Simulation summary

α-quartz SiO2 (P3_221)
functional: revTPSS
energy per atom referenced to the C2221 structure: 7.39 meV atom⁻¹